Relaxed structures from a DFT study of the etch step *Zr + *OH + HI(g) → *Zr-I + H2O(g) (HI turning OH into H2O) on hydroxylated monoclinic ZrO2(-111), with 2.3 terminal OH, 2.3 bridging OH and 2.3 H2O per nm²

They can include metastable forms, forms that only their symmetry keeps from distorting, and reference structures, such as a clean host or a free molecule. Many lattices were held, and may come from another functional. Learned potentials proposed many of the starting structures, and made any amorphous part.

A slab (25 H, 1 I, 84 O and 36 Zr atoms), relaxed in r2SCAN+rVV10 with the first 54 atoms held:
146
Lattice="11.9703 0 0 -4.9808 11.1149 0 0 0 27.5" pbc="T T F"
H 5.86 0.413 6.001
H 0.212 4.119 6
H 6.529 7.819 6
H 2.756 1.686 6.136
H 9.077 5.382 6.142
H 3.428 9.094 6.138
O 3.111 2.58 6.241
H 2.304 3.185 6.204
O -2.541 6.278 6.242
H 8.622 6.88 6.203
O 3.781 9.988 6.242
H 2.974 10.592 6.203
O 6.649 0.411 6.551
O 0.999 4.117 6.552
O 7.317 7.815 6.551
H 7.423 2.475 6.791
H 1.771 6.178 6.792
H -3.879 9.885 6.791
O 7.936 3.178 7.227
O 2.284 6.882 7.227
O -3.366 10.587 7.227
O 10.723 0.509 7.805
O 5.073 4.215 7.805
O -0.578 7.92 7.805
O 4.259 0.51 7.94
O -1.391 4.214 7.941
O 4.928 7.92 7.941
Zr 9.599 2.321 8.351
Zr 3.822 2.596 8.441
Zr 3.948 6.026 8.35
Zr -1.828 6.301 8.441
Zr -1.702 9.731 8.35
Zr 4.492 10.006 8.441
O 8.315 0.715 8.514
O 2.665 4.42 8.515
O -2.986 8.125 8.513
Zr 6.312 0.16 8.611
O 1.773 2 8.565
Zr 0.662 3.865 8.612
O 8.094 5.705 8.568
Zr 6.982 7.569 8.611
O 2.442 9.41 8.565
Zr 0.514 0.441 8.912
Zr 6.833 4.146 8.912
Zr 1.183 7.851 8.911
O 5.869 2.146 9.228
O 0.219 5.851 9.228
O 6.539 9.556 9.228
O -0.573 2.288 9.497
O 5.747 5.994 9.497
O 0.096 9.698 9.497
O 8.567 3.174 9.825
O 2.917 6.88 9.825
O -2.733 10.584 9.825
O 3.77 2.892 10.495
O -1.881 6.586 10.489
O 4.439 10.29 10.501
O 6.674 0.197 10.881
O 1.025 3.898 10.878
O 7.339 7.621 10.888
O 0.223 0.327 11.048
O 0.89 7.742 11.047
O 6.538 4.041 11.052
Zr 5.523 2.049 11.399
Zr -0.127 5.74 11.395
Zr 6.177 9.453 11.399
O 4.248 0.459 11.654
Zr -0.257 2.339 11.661
O -1.393 4.156 11.679
Zr 6.057 6.058 11.701
O 4.916 7.869 11.68
Zr 0.411 9.751 11.657
O 9.73 1.729 11.816
Zr 8.588 3.55 11.84
O 4.086 5.44 11.849
O -1.576 9.148 11.828
Zr -2.705 10.978 11.837
Zr 2.938 7.256 11.854
Zr 8.466 0.153 12.085
Zr 2.822 3.844 12.084
Zr -2.826 7.55 12.063
O 1.781 1.856 12.449
O 8.111 5.562 12.43
O 2.452 9.264 12.449
O 7.308 2.001 12.607
O 1.666 5.699 12.607
O -3.997 9.408 12.644
O 4.57 3.001 12.986
O -1.076 6.714 12.963
O 5.268 10.435 13.001
O -0.279 2.611 13.704
O 6.079 6.4 13.74
O 0.392 10.094 13.686
O 8.906 3.603 13.992
O 3.264 7.312 14.038
O -2.421 11.018 13.987
O 8.103 0.053 14.215
O 2.438 3.716 14.231
O -3.17 7.434 14.218
Zr 1.488 1.74 14.611
Zr 7.832 5.432 14.561
Zr 2.151 9.164 14.58
Zr -3.647 9.42 14.794
O 5.658 1.449 14.949
Zr 7.664 2.018 14.878
O 0.006 5.158 14.894
Zr 2.024 5.71 14.858
O 0.904 7.588 14.917
Zr 4.512 3.291 15.036
O 6.576 3.873 14.986
Zr -1.128 6.983 15.008
O 6.345 8.857 15.022
Zr 5.181 10.729 15.042
O 0.276 0.14 15.144
Zr -1.271 3.567 15.17
Zr -0.62 10.989 15.165
Zr 5.007 7.292 15.278
O 9.708 1.675 15.539
O 4.073 5.317 15.474
O -1.638 9.1 15.562
O 3.92 9.158 15.629
O 3.249 1.664 15.682
O -2.369 5.376 15.685
O 6.885 6.452 16.248
O 0.423 2.775 16.259
O 1.046 10.127 16.267
H 0.934 3.49 16.685
H 1.56 10.831 16.708
O 7.318 1.703 16.934
O 1.639 5.452 16.901
H 7.602 7.828 16.862
H 6.665 5.954 17.045
O -3.866 8.691 16.973
H 0.361 6.373 17.238
O -0.435 7.01 17.213
H 5.997 2.618 17.317
O 5.118 3.113 17.267
H -0.036 7.888 17.317
H -2.989 8.473 17.317
O 5.489 10.569 17.348
H 8.115 1.667 17.475
H 2.395 5.617 17.485
H 6.4 10.722 17.627
H 5.201 3.946 17.748
H 5.235 9.687 17.695
I 4.517 7.238 18.329

A slab (23 H, 1 I, 83 O and 36 Zr atoms), relaxed in r2SCAN+rVV10 with the first 54 atoms held:
143
Lattice="11.9703 0 0 -4.9808 11.1149 0 0 0 27.5" pbc="T T F"
H 5.86 0.413 6.001
H 0.212 4.119 6
H 6.529 7.819 6
H 2.756 1.686 6.136
H 9.077 5.382 6.142
H 3.428 9.094 6.138
O 3.111 2.58 6.241
H 2.304 3.185 6.204
O -2.541 6.278 6.242
H 8.622 6.88 6.203
O 3.781 9.988 6.242
H 2.974 10.592 6.203
O 6.649 0.411 6.551
O 0.999 4.117 6.552
O 7.317 7.815 6.551
H 7.423 2.475 6.791
H 1.771 6.178 6.792
H -3.879 9.885 6.791
O 7.936 3.178 7.227
O 2.284 6.882 7.227
O -3.366 10.587 7.227
O 10.723 0.509 7.805
O 5.073 4.215 7.805
O -0.578 7.92 7.805
O 4.259 0.51 7.94
O -1.391 4.214 7.941
O 4.928 7.92 7.941
Zr 9.599 2.321 8.351
Zr 3.822 2.596 8.441
Zr 3.948 6.026 8.35
Zr -1.828 6.301 8.441
Zr -1.702 9.731 8.35
Zr 4.492 10.006 8.441
O 8.315 0.715 8.514
O 2.665 4.42 8.515
O -2.986 8.125 8.513
Zr 6.312 0.16 8.611
O 1.773 2 8.565
Zr 0.662 3.865 8.612
O 8.094 5.705 8.568
Zr 6.982 7.569 8.611
O 2.442 9.41 8.565
Zr 0.514 0.441 8.912
Zr 6.833 4.146 8.912
Zr 1.183 7.851 8.911
O 5.869 2.146 9.228
O 0.219 5.851 9.228
O 6.539 9.556 9.228
O -0.573 2.288 9.497
O 5.747 5.994 9.497
O 0.096 9.698 9.497
O 8.567 3.174 9.825
O 2.917 6.88 9.825
O -2.733 10.584 9.825
O 3.777 2.912 10.488
O -1.871 6.601 10.483
O 4.445 10.31 10.505
O 6.682 0.197 10.884
O 1.026 3.902 10.876
O 7.341 7.635 10.887
O 0.222 0.331 11.048
O 0.889 7.748 11.05
O 6.532 4.041 11.055
Zr 5.526 2.051 11.395
Zr -0.122 5.741 11.395
Zr 6.169 9.457 11.39
O 4.246 0.453 11.588
O -1.402 4.159 11.642
O 4.906 7.868 11.631
Zr -0.264 2.349 11.665
Zr 6.059 6.067 11.705
Zr 0.407 9.758 11.662
O 9.736 1.727 11.847
Zr 8.584 3.561 11.842
Zr -2.694 11.003 11.824
O 4.102 5.435 11.898
Zr 2.939 7.261 11.86
O -1.572 9.155 11.863
Zr 8.464 0.154 12.1
Zr 2.82 3.841 12.08
Zr -2.817 7.541 12.051
O 1.772 1.872 12.436
O 8.106 5.574 12.412
O 2.444 9.275 12.448
O 7.313 1.995 12.602
O 1.666 5.702 12.599
O -3.996 9.426 12.64
O 4.514 2.893 12.99
O -1.088 6.685 12.964
O 5.265 10.384 13.028
O -0.254 2.686 13.701
O 6.116 6.539 13.728
O 0.401 10.177 13.702
O 8.94 3.628 13.982
O 3.273 7.34 14.032
O -2.378 11.07 13.961
O 8.096 0.07 14.24
O 2.447 3.746 14.236
O -3.156 7.454 14.2
Zr 1.51 1.779 14.6
O 6.509 3.886 14.645
Zr 7.826 5.451 14.562
Zr 2.167 9.17 14.572
Zr -3.638 9.455 14.708
Zr 2.026 5.747 14.847
O 0.878 7.616 14.828
Zr 7.679 2.072 14.853
O 0.007 5.185 14.947
Zr 4.527 3.331 15.032
Zr -1.146 6.995 15.02
O 0.291 0.184 15.08
Zr 5.201 10.75 15.063
O 5.72 1.463 15.175
Zr -1.272 3.588 15.184
Zr -0.625 11.015 15.198
Zr 5.052 7.3 15.315
O 6.454 8.905 15.275
O 4.073 5.363 15.446
O 9.747 1.654 15.491
O -1.768 9.166 15.622
O 3.945 9.157 15.615
O 3.261 1.691 15.695
O -2.376 5.403 15.678
O 6.787 6.27 16.192
O 0.424 2.775 16.275
O 0.987 9.995 16.294
H 0.936 3.476 16.715
O 7.654 2.725 16.837
O 1.695 5.606 16.901
H 1.501 10.512 16.925
H 7.033 6.392 17.114
H 6.206 3.205 17.221
O 5.232 3.496 17.188
H 0.418 6.504 17.216
O -0.417 7.088 17.18
H -0.098 7.996 17.296
H 5.209 4.431 17.447
O 5.325 10.699 17.389
H 8.305 2.374 17.452
H 2.456 5.776 17.477
H 11.06 0.001 17.822
H 5.216 9.797 17.767
I 4.602 7.372 18.371

A slab (23 H, 1 I, 83 O and 36 Zr atoms), relaxed in r2SCAN+rVV10 with the first 54 atoms held:
143
Lattice="11.9703 0 0 -4.9808 11.1149 0 0 0 27.5" pbc="T T F"
H 5.86 0.413 6.001
H 0.212 4.119 6
H 6.529 7.819 6
H 2.756 1.686 6.136
H 9.077 5.382 6.142
H 3.428 9.094 6.138
O 3.111 2.58 6.241
H 2.304 3.185 6.204
O -2.541 6.278 6.242
H 8.622 6.88 6.203
O 3.781 9.988 6.242
H 2.974 10.592 6.203
O 6.649 0.411 6.551
O 0.999 4.117 6.552
O 7.317 7.815 6.551
H 7.423 2.475 6.791
H 1.771 6.178 6.792
H -3.879 9.885 6.791
O 7.936 3.178 7.227
O 2.284 6.882 7.227
O -3.366 10.587 7.227
O 10.723 0.509 7.805
O 5.073 4.215 7.805
O -0.578 7.92 7.805
O 4.259 0.51 7.94
O -1.391 4.214 7.941
O 4.928 7.92 7.941
Zr 9.599 2.321 8.351
Zr 3.822 2.596 8.441
Zr 3.948 6.026 8.35
Zr -1.828 6.301 8.441
Zr -1.702 9.731 8.35
Zr 4.492 10.006 8.441
O 8.315 0.715 8.514
O 2.665 4.42 8.515
O -2.986 8.125 8.513
Zr 6.312 0.16 8.611
O 1.773 2 8.565
Zr 0.662 3.865 8.612
O 8.094 5.705 8.568
Zr 6.982 7.569 8.611
O 2.442 9.41 8.565
Zr 0.514 0.441 8.912
Zr 6.833 4.146 8.912
Zr 1.183 7.851 8.911
O 5.869 2.146 9.228
O 0.219 5.851 9.228
O 6.539 9.556 9.228
O -0.573 2.288 9.497
O 5.747 5.994 9.497
O 0.096 9.698 9.497
O 8.567 3.174 9.825
O 2.917 6.88 9.825
O -2.733 10.584 9.825
O 3.775 2.905 10.489
O -1.866 6.618 10.501
O 4.447 10.324 10.488
O 6.679 0.203 10.871
O 1.033 3.925 10.884
O 7.351 7.609 10.882
O 0.218 0.336 11.046
O 6.539 4.046 11.052
O 0.894 7.74 11.056
Zr 5.527 2.04 11.391
Zr -0.137 5.75 11.399
Zr 6.191 9.459 11.397
O 4.247 0.452 11.625
O -1.408 4.162 11.6
O 4.913 7.871 11.617
Zr -0.258 2.356 11.657
Zr 6.061 6.061 11.681
Zr 0.416 9.759 11.661
Zr 8.588 3.567 11.849
Zr 2.948 7.282 11.842
Zr -2.71 10.965 11.841
O 9.751 1.744 11.878
O 4.082 5.449 11.863
O -1.551 9.132 11.875
Zr 8.471 0.156 12.078
Zr 2.829 3.847 12.076
Zr -2.834 7.553 12.089
O 1.777 1.86 12.426
O 8.104 5.574 12.448
O 2.462 9.285 12.438
O 7.314 2.007 12.601
O -3.986 9.406 12.604
O 1.665 5.714 12.657
O 4.546 2.961 12.973
O -1.093 6.616 13.024
O 5.222 10.386 12.978
O -0.207 2.833 13.685
O 6.094 6.487 13.702
O 0.454 10.169 13.679
O 8.942 3.641 14
O 3.285 7.374 14.002
O -2.373 11.04 13.983
O 8.124 0.076 14.238
O 2.433 3.736 14.238
O -3.171 7.471 14.247
Zr 1.518 1.758 14.566
Zr 7.823 5.482 14.588
Zr 2.181 9.188 14.59
O 0.235 0.203 14.807
Zr 2.065 5.76 14.795
O 0.901 7.609 14.819
Zr 7.689 2.059 14.869
O 6.571 3.908 14.858
Zr -3.624 9.454 14.855
O 5.694 1.474 14.996
Zr 4.525 3.302 15.013
O 6.347 8.895 15.017
Zr 5.193 10.742 15.022
Zr -1.11 7.035 15.053
Zr -1.25 3.599 15.186
Zr 5.037 7.322 15.223
Zr -0.596 11.018 15.153
O 0.141 5.206 15.298
O 4.111 5.324 15.314
O 9.745 1.722 15.528
O -1.563 9.111 15.498
O 3.255 1.683 15.689
O -2.358 5.409 15.681
O 3.946 9.167 15.673
O 0.364 2.585 16.298
O 6.714 6.407 16.285
O 1.031 10.092 16.285
H 7.228 7.065 16.782
H 1.558 10.725 16.799
O 7.383 1.944 16.936
H 0.905 3.151 16.865
O -3.906 9.349 16.926
H 11.29 0.656 17.223
O 5.184 3.333 17.21
H -0.307 8.329 17.231
O 5.948 10.869 17.193
H 6.053 2.818 17.268
O -0.601 7.402 17.284
H 6.754 10.266 17.263
H 8.166 1.931 17.494
H 5.385 4.247 17.452
H -3.12 9.331 17.48
H 0.2 6.928 17.601
I 2.621 6.518 17.749

A slab (23 H, 1 I, 83 O and 36 Zr atoms), relaxed in r2SCAN+rVV10 with the first 54 atoms held:
143
Lattice="11.9703 0 0 -4.9808 11.1149 0 0 0 27.5" pbc="T T F"
H 5.86 0.413 6.001
H 0.212 4.119 6
H 6.529 7.819 6
H 2.756 1.686 6.136
H 9.077 5.382 6.142
H 3.428 9.094 6.138
O 3.111 2.58 6.241
H 2.304 3.185 6.204
O -2.541 6.278 6.242
H 8.622 6.88 6.203
O 3.781 9.988 6.242
H 2.974 10.592 6.203
O 6.649 0.411 6.551
O 0.999 4.117 6.552
O 7.317 7.815 6.551
H 7.423 2.475 6.791
H 1.771 6.178 6.792
H -3.879 9.885 6.791
O 7.936 3.178 7.227
O 2.284 6.882 7.227
O -3.366 10.587 7.227
O 10.723 0.509 7.805
O 5.073 4.215 7.805
O -0.578 7.92 7.805
O 4.259 0.51 7.94
O -1.391 4.214 7.941
O 4.928 7.92 7.941
Zr 9.599 2.321 8.351
Zr 3.822 2.596 8.441
Zr 3.948 6.026 8.35
Zr -1.828 6.301 8.441
Zr -1.702 9.731 8.35
Zr 4.492 10.006 8.441
O 8.315 0.715 8.514
O 2.665 4.42 8.515
O -2.986 8.125 8.513
Zr 6.312 0.16 8.611
O 1.773 2 8.565
Zr 0.662 3.865 8.612
O 8.094 5.705 8.568
Zr 6.982 7.569 8.611
O 2.442 9.41 8.565
Zr 0.514 0.441 8.912
Zr 6.833 4.146 8.912
Zr 1.183 7.851 8.911
O 5.869 2.146 9.228
O 0.219 5.851 9.228
O 6.539 9.556 9.228
O -0.573 2.288 9.497
O 5.747 5.994 9.497
O 0.096 9.698 9.497
O 8.567 3.174 9.825
O 2.917 6.88 9.825
O -2.733 10.584 9.825
O 3.773 2.898 10.495
O -1.872 6.605 10.499
O 4.442 10.311 10.49
O 6.674 0.2 10.876
O 1.029 3.92 10.885
O 7.346 7.606 10.879
O 0.219 0.335 11.047
O 6.54 4.041 11.05
O 0.893 7.738 11.053
Zr 5.52 2.042 11.401
Zr -0.137 5.75 11.401
Zr 6.186 9.455 11.398
O -1.405 4.163 11.634
O 4.914 7.868 11.641
O 4.249 0.455 11.653
Zr -0.257 2.351 11.659
Zr 6.064 6.052 11.664
Zr 0.414 9.756 11.662
Zr 8.589 3.559 11.849
Zr 2.942 7.271 11.846
O -1.561 9.138 11.849
Zr -2.713 10.966 11.844
O 9.743 1.738 11.858
O 4.08 5.445 11.852
Zr 8.468 0.148 12.08
Zr 2.827 3.847 12.084
Zr -2.832 7.556 12.085
O 1.779 1.862 12.437
O 8.109 5.565 12.448
O 2.456 9.274 12.446
O 7.312 1.999 12.61
O -3.989 9.402 12.604
O 1.658 5.707 12.658
O 4.558 2.99 12.986
O -1.076 6.678 13.008
O 5.224 10.398 12.98
O -0.234 2.763 13.689
O 6.084 6.437 13.686
O 0.428 10.107 13.69
O 8.921 3.62 14.006
O 3.253 7.343 14.001
O -2.39 11.027 13.986
O 8.112 0.046 14.241
O 2.45 3.74 14.247
O -3.18 7.455 14.241
Zr 1.501 1.75 14.582
Zr 7.82 5.464 14.594
Zr 2.168 9.171 14.603
Zr 2.038 5.738 14.831
O 0.233 0.185 14.861
Zr 7.674 2.035 14.867
O 6.564 3.899 14.92
Zr -3.63 9.442 14.853
O 5.668 1.472 14.958
Zr 4.512 3.302 15.041
O 0.925 7.587 14.99
O 6.334 8.888 14.964
Zr 5.182 10.719 15.03
O 0.065 5.185 15.112
Zr -1.134 7.015 15.051
Zr -1.264 3.577 15.184
Zr 5.052 7.3 15.173
Zr -0.608 11.002 15.156
O 4.082 5.376 15.441
O 9.72 1.687 15.534
O -1.577 9.104 15.51
O 3.251 1.675 15.683
O -2.377 5.397 15.69
O 3.934 9.11 15.696
O 0.358 2.614 16.281
O 6.725 6.446 16.267
O 1.052 10.14 16.281
H 7.236 7.146 16.713
H 1.566 10.836 16.731
H 0.883 3.21 16.85
O 7.338 1.792 16.927
O -3.957 9.213 16.915
O 5.165 3.218 17.232
O 5.924 10.788 17.21
H 11.277 0.567 17.276
H 6.032 2.699 17.276
O -0.725 7.291 17.31
H -0.286 8.156 17.328
H 6.72 10.17 17.267
H 8.12 1.781 17.487
H -3.173 9.183 17.474
H 5.343 4.108 17.564
H -0.054 6.66 17.67
I 1.983 5.389 17.896

A slab (23 H, 1 I, 83 O and 36 Zr atoms), relaxed in r2SCAN+rVV10 with the first 54 atoms held:
143
Lattice="11.9703 0 0 -4.9808 11.1149 0 0 0 27.5" pbc="T T F"
H 5.86 0.413 6.001
H 0.212 4.119 6
H 6.529 7.819 6
H 2.756 1.686 6.136
H 9.077 5.382 6.142
H 3.428 9.094 6.138
O 3.111 2.58 6.241
H 2.304 3.185 6.204
O -2.541 6.278 6.242
H 8.622 6.88 6.203
O 3.781 9.988 6.242
H 2.974 10.592 6.203
O 6.649 0.411 6.551
O 0.999 4.117 6.552
O 7.317 7.815 6.551
H 7.423 2.475 6.791
H 1.771 6.178 6.792
H -3.879 9.885 6.791
O 7.936 3.178 7.227
O 2.284 6.882 7.227
O -3.366 10.587 7.227
O 10.723 0.509 7.805
O 5.073 4.215 7.805
O -0.578 7.92 7.805
O 4.259 0.51 7.94
O -1.391 4.214 7.941
O 4.928 7.92 7.941
Zr 9.599 2.321 8.351
Zr 3.822 2.596 8.441
Zr 3.948 6.026 8.35
Zr -1.828 6.301 8.441
Zr -1.702 9.731 8.35
Zr 4.492 10.006 8.441
O 8.315 0.715 8.514
O 2.665 4.42 8.515
O -2.986 8.125 8.513
Zr 6.312 0.16 8.611
O 1.773 2 8.565
Zr 0.662 3.865 8.612
O 8.094 5.705 8.568
Zr 6.982 7.569 8.611
O 2.442 9.41 8.565
Zr 0.514 0.441 8.912
Zr 6.833 4.146 8.912
Zr 1.183 7.851 8.911
O 5.869 2.146 9.228
O 0.219 5.851 9.228
O 6.539 9.556 9.228
O -0.573 2.288 9.497
O 5.747 5.994 9.497
O 0.096 9.698 9.497
O 8.567 3.174 9.825
O 2.917 6.88 9.825
O -2.733 10.584 9.825
O 3.778 2.91 10.493
O -1.878 6.611 10.494
O 4.44 10.297 10.492
O 6.676 0.201 10.875
O 1.029 3.908 10.876
O 7.341 7.604 10.888
O 0.221 0.333 11.05
O 0.888 7.746 11.047
O 6.544 4.048 11.05
Zr 5.518 2.048 11.4
Zr -0.136 5.749 11.398
Zr 6.189 9.453 11.403
O 4.246 0.462 11.642
O -1.403 4.159 11.63
Zr -0.248 2.347 11.657
Zr 6.063 6.059 11.688
O 4.924 7.858 11.677
Zr 0.411 9.762 11.661
O 9.746 1.726 11.849
Zr 8.594 3.545 11.831
Zr 2.931 7.267 11.844
O -1.561 9.148 11.847
Zr -2.713 10.969 11.845
O 4.096 5.452 11.871
Zr 8.469 0.142 12.076
Zr 2.823 3.858 12.082
Zr -2.827 7.569 12.085
O 1.799 1.864 12.436
O 8.114 5.56 12.439
O 2.446 9.274 12.444
O 7.313 2 12.606
O 1.664 5.711 12.608
O -3.986 9.405 12.61
O 4.573 3.009 12.983
O -1.092 6.689 12.988
O 5.209 10.359 12.986
O -0.223 2.755 13.672
O 0.419 10.14 13.691
O 6.129 6.436 13.775
O 8.93 3.614 13.976
O 3.263 7.343 14.005
O -2.377 11.024 13.999
O 8.119 0.059 14.229
O 2.467 3.75 14.237
O -3.19 7.449 14.256
Zr 7.892 5.423 14.539
Zr 1.504 1.75 14.578
Zr 2.152 9.189 14.589
O 0.199 0.209 14.738
O 5.663 1.476 14.948
Zr 7.667 2.029 14.864
O 6.592 3.906 14.943
Zr 2.027 5.733 14.87
O 0.92 7.606 14.907
Zr -3.616 9.466 14.873
Zr 4.518 3.312 15.033
O 0.042 5.175 14.989
Zr -1.119 7.014 15.038
Zr 5.188 10.74 15.034
O 6.365 8.883 15.075
Zr -1.251 3.586 15.16
Zr 4.994 7.34 15.168
Zr -0.613 11.002 15.184
O 9.714 1.703 15.535
O 4.077 5.394 15.506
O -1.553 9.049 15.507
O 3.266 1.701 15.675
O -2.36 5.367 15.675
O 3.918 9.131 15.687
O 0.39 2.686 16.272
O 1.067 10.153 16.277
H 0.918 3.352 16.746
H 1.585 10.87 16.696
O 7.315 1.679 16.913
O 1.72 5.524 16.937
O -3.679 10.067 16.861
O 5.18 3.228 17.233
O -0.418 7.008 17.236
H 6.861 10.523 17.214
O 5.921 10.928 17.184
H 11.061 0.766 17.266
H 5.979 2.617 17.27
H 0.408 6.424 17.277
I 6.78 6.466 17.374
H -0.095 7.909 17.382
H 8.093 1.681 17.481
H 5.534 4.107 17.463
H 2.51 5.537 17.488
H -3.139 9.59 17.498

A slab (23 H, 1 I, 83 O and 36 Zr atoms), relaxed in r2SCAN+rVV10 with the first 54 atoms held:
143
Lattice="11.9703 0 0 -4.9808 11.1149 0 0 0 27.5" pbc="T T F"
H 5.86 0.413 6.001
H 0.212 4.119 6
H 6.529 7.819 6
H 2.756 1.686 6.136
H 9.077 5.382 6.142
H 3.428 9.094 6.138
O 3.111 2.58 6.241
H 2.304 3.185 6.204
O -2.541 6.278 6.242
H 8.622 6.88 6.203
O 3.781 9.988 6.242
H 2.974 10.592 6.203
O 6.649 0.411 6.551
O 0.999 4.117 6.552
O 7.317 7.815 6.551
H 7.423 2.475 6.791
H 1.771 6.178 6.792
H -3.879 9.885 6.791
O 7.936 3.178 7.227
O 2.284 6.882 7.227
O -3.366 10.587 7.227
O 10.723 0.509 7.805
O 5.073 4.215 7.805
O -0.578 7.92 7.805
O 4.259 0.51 7.94
O -1.391 4.214 7.941
O 4.928 7.92 7.941
Zr 9.599 2.321 8.351
Zr 3.822 2.596 8.441
Zr 3.948 6.026 8.35
Zr -1.828 6.301 8.441
Zr -1.702 9.731 8.35
Zr 4.492 10.006 8.441
O 8.315 0.715 8.514
O 2.665 4.42 8.515
O -2.986 8.125 8.513
Zr 6.312 0.16 8.611
O 1.773 2 8.565
Zr 0.662 3.865 8.612
O 8.094 5.705 8.568
Zr 6.982 7.569 8.611
O 2.442 9.41 8.565
Zr 0.514 0.441 8.912
Zr 6.833 4.146 8.912
Zr 1.183 7.851 8.911
O 5.869 2.146 9.228
O 0.219 5.851 9.228
O 6.539 9.556 9.228
O -0.573 2.288 9.497
O 5.747 5.994 9.497
O 0.096 9.698 9.497
O 8.567 3.174 9.825
O 2.917 6.88 9.825
O -2.733 10.584 9.825
O 3.77 2.899 10.488
O -1.876 6.586 10.487
O 4.443 10.298 10.505
O 6.679 0.191 10.884
O 1.023 3.903 10.875
O 7.34 7.629 10.889
O 0.224 0.328 11.048
O 0.89 7.744 11.049
O 6.534 4.041 11.052
Zr 5.525 2.052 11.395
Zr -0.123 5.74 11.398
Zr 6.17 9.455 11.392
O 4.251 0.457 11.629
Zr -0.259 2.344 11.661
O -1.398 4.157 11.664
Zr 6.058 6.064 11.702
O 4.911 7.87 11.653
Zr 0.409 9.751 11.664
O 9.736 1.722 11.834
Zr 8.586 3.553 11.843
O -1.58 9.151 11.836
Zr -2.695 10.997 11.826
O 4.093 5.443 11.87
Zr 2.938 7.26 11.862
Zr 8.466 0.149 12.093
Zr 2.82 3.849 12.079
Zr -2.816 7.539 12.054
O 1.779 1.868 12.438
O 8.102 5.563 12.421
O 2.447 9.269 12.455
O 7.311 1.994 12.597
O 1.664 5.702 12.606
O -3.997 9.418 12.642
O 4.547 2.973 12.975
O -1.075 6.704 12.97
O 5.274 10.394 13.027
O -0.263 2.651 13.699
O 6.097 6.482 13.739
O 0.369 10.087 13.701
O 8.919 3.607 13.989
O 3.263 7.321 14.043
O -2.395 11.05 13.965
O 8.102 0.056 14.222
O 2.442 3.734 14.231
O -3.161 7.44 14.199
Zr 1.501 1.764 14.606
Zr 7.825 5.441 14.567
Zr 2.158 9.164 14.586
Zr -3.642 9.439 14.713
O 6.552 3.856 14.836
Zr 7.661 2.023 14.862
O 0.001 5.179 14.92
Zr 2.026 5.733 14.86
O 0.886 7.606 14.915
O 5.653 1.443 14.969
Zr 4.511 3.306 15.026
Zr -1.146 6.987 15.029
O 0.283 0.173 15.101
Zr 5.197 10.747 15.067
Zr -1.269 3.579 15.168
Zr -0.627 11 15.184
Zr 5.045 7.288 15.323
O 6.442 8.896 15.255
O 9.724 1.679 15.525
O 4.072 5.34 15.468
O -1.772 9.132 15.629
O 3.952 9.152 15.603
O 3.251 1.679 15.698
O -2.383 5.38 15.686
O 6.804 6.297 16.201
O 0.423 2.781 16.265
O 1.041 10.119 16.273
H 0.934 3.494 16.694
H 1.551 10.807 16.737
O 7.345 1.823 16.924
O 1.667 5.497 16.905
H 7.037 6.454 17.12
O 5.179 3.291 17.22
H 0.382 6.396 17.235
O -0.454 6.979 17.215
H 6.032 2.76 17.285
H -0.142 7.874 17.414
O 5.298 10.694 17.388
H 8.138 1.768 17.467
H 5.382 4.201 17.484
H 2.426 5.648 17.488
H 11.016 0 17.845
H 5.164 9.799 17.775
I 4.571 7.37 18.357
